Calculated properties

According to WC, Nb3WO8 (No. 12) (-2.25% isotropic strain within the (001) plane) has a N(E) within ~0.4 eV of EF of 0.420 states/eV per atom.
At the PBEsol level, Fe5Mo3 (No. 229) (remark: doubtful: it includes the strain energy of another functional's geometry) shows an E_f of 0.2 eV atom⁻¹.